{"formula": "ZnS2", "sg": "Pa-3", "measured": "band gap = 2.7 eV", "xc": "SCAN+rVV10", "theoretical band gap [eV]": 1.84}
{"formula": "MoCo2Si3", "sg": "P-4m2, #115", "xc": "r2SCAN", "density [g/cm³]": 6.182, "mean distance to the nearest neighbour [Å]": 2.349, "lattice constant a [Å]": 3.836, "lattice constant c [Å]": 5.440, "mean distance from the Mo site to its 4 nearest neighbours [Å]": 2.343}
{"formula": "RhVNb2", "sg": "P4/mmm, #123", "case": "+4.5% biaxial strain in the (001) plane, other dimensions held", "xc": "PBEsol", "density of states within about 0.2 eV of the Fermi level [states/eV per atom]": 0.982, "mean Fermi velocity [10⁵ m/s]": 2.890, "energy relative to the unstrained cell [meV/atom]": 84.24, "mean in-plane stress, positive in tension [GPa]": 17.59}
{"formula": "NOCl", "sg": "P21/c, #14", "case": "at 6 GPa", "xc": "HSE06+D3(BJ)", "remark": "doubtful: it relaxed to a cell whose proportions differ from the given one's by over 8%", "volume [Å³ per atom]": 14.9}
{"formula": "BeMn3Te4", "sg": "P3m1", "xc": "HSE06", "remark": "not the ground state", "largest spin moment on one atom [μB]": 4.538}
{"formula": "VFe2Ni", "sg": "P4/mmm", "case": "at 2.5 GPa", "xc": "PBEsol", "remark": "doubtful; without LO-TO splitting", "highest zone-center phonon [cm⁻¹]": 306}
{"formula": "Al2In2N3Sb", "sg": "Pmm2, #25", "xc": "PET-OMAD-S (machine-learned potential)", "remark": "without LO-TO splitting", "highest zone-center phonon [cm⁻¹]": 708}
{"formula": "AlZn3", "sg": "C2/m, #12", "case": "-2% biaxial strain in the (010) plane", "xc": "HISS", "remark": "doubtful: the k-mesh, or the interpolation on it, may be too coarse", "energy relative to the unstrained cell [meV/atom]": 2.028, "mean in-plane stress, positive in tension [GPa]": -1.076}
{"formula": "L12 Pd3V", "xc": "PET-OMat-S (machine-learned potential)", "remark": "not the ground state; without LO-TO splitting", "highest zone-center phonon [cm⁻¹]": 207}
{"formula": "LaCaSi2", "sg": "Cmcm, #63", "xc": "LDA", "density of states within about 0.2 eV of the Fermi level [states/eV per atom]": 0.559}
{"formula": "V3HfB8", "sg": "P6/mmm, #191", "xc": "r2SCAN", "resistivity from phonons at 300 K (in the basal plane) [μΩ cm]": 8.926, "resistivity from phonons at 300 K (along c) [μΩ cm]": 17.77, "electron-phonon coupling constant λ": 0.299, "electrons' mean free path at 300 K [nm]": 10.54}
{"formula": "Mg2Cd2STe3", "sg": "P3m1, #156", "xc": "vdW-DF3-opt1", "formation energy [eV per atom]": -0.75}
{"formula": "La2MgSiO6", "sg": "I4/m, #87", "xc": "PBEsol", "formation energy [eV per atom]": -3.26}
{"formula": "Pd5Mg", "sg": "Cmmm, #65", "xc": "HSE06", "formation energy [eV per atom]": -0.44}
{"formula": "CaNa2SiSTe3", "sg": "Cm", "case": "on the lattice of CaAg2SiSTe3", "xc": "HSE06", "theoretical band gap [eV]": 2.52}
{"formula": "HfYB4", "sg": "P6/mmm, #191", "xc": "r²SCAN+rVV10", "volume [Å³ per atom]": 10.9}